Computed values

Formula, Symmetry, Functional, mh* along c [m_0], Effective mass of holes in the a direction [m_0]
C13H11ClCuN3, "Cmc2_1, orthorhombic", r2SCAN+rVV10, 3.6, 46